Calculated properties

crystal & space group & method & result \\
\hline
orthorhombic Sr6NiGaSn & Immm, No. 71 & PBE & crystal density 3.93 g/cm3; energy above the convex hull of competing phases 72 meV atom⁻¹; crystal binding energy relative to isolated atoms 2.51 eV atom⁻¹; electronic DOS g(EF) 0.62 per eV per atom \\
cubic YMg3 & Pm-3m, No. 221 & r²SCAN & enthalpy of formation -0.07 eV atom⁻¹ \\